| Crystal | Case | Functional | Remark | Enthalpy of sublimation at 298 K [kJ/mol] |
|---|---|---|---|---|
| sublimation 1/2 Al2(C7H17N2O)2(Me)4(s) → AlC9H23N2O(g) (C7H17N2O has SMILES CN(C)CC([O-])CN(C)C) | ordered model of a disordered molecular crystal, space group P-1, Z = 1 (primitive cell), hypothetical packing from the In analogue | r²SCAN+rVV10//rev-vdW-DF2 | the same calculation in rev-vdW-DF2 missed its lab check on differences between like compounds | 135.2 |